DFT results

lime (CaO), -1.6% biaxial strain in the (111) plane
functional: PBEsol
static permittivity: 15
experiment: unstrained CaO (NaCl type, Fm-3m): static permittivity 11.8